{"formula": "C12H12HoNaO12", "sg": "C222_1", "case": "(001) face, O-terminated, with O and O beneath, from the bulk band edges", "xc": "r2SCAN+rVV10", "remark": "4f levels left out", "electron affinity [eV]": 4.2}